Simulation summary

formula & case & functional & remark & C_Q (e²qQ/h) of ⁶⁷Zn [MHz] \\
\hline
amorphous-phase InGaZnO4 & Zn atom (bonded to 3 O; to 4 O without the defect; 1.90 Å from the defect) at an O vacancy (charge 0; the missing O was bonded to 1 In, 1 Ga and 1 Zn; nearest metals In at 1.8 Å, Zn at 1.9 Å, Ga at 2.3 Å, In at 2.9 Å and In at 3.5 Å) & HSE06 on r²SCAN geometries & such values missed their lab check; a learned potential made the glass & 26.9 \\